Q: What does r2SCAN give for Hf1 S1 Te1 [#216]?
A: The mean atomic volume is 28 Å³/atom.

Task: estimate the PET-OMat-S (machine-learned potential) result for Al4 In1 P1 Sb4 [#82] (at a pressure of 1 GPa).
Answer: elastic constant C44 36.94 GPa, ν_VRH 0.284, polycrystalline P-wave velocity 4.657 km s⁻¹, polycrystalline transverse sound velocity 2.556 km s⁻¹ and Debye temperature (elastic) 277.9 K

Task: estimate the AM05 result for Co3 Ni1 [#187] (at a pressure of 16 GPa).
Answer: net magnetization 1.3 μ_B/atom

Q: What does LDA give for Ag1 Cd1 Cs1 S2 [#13]?
A: The average electron effective mass is 0.30 mₑ.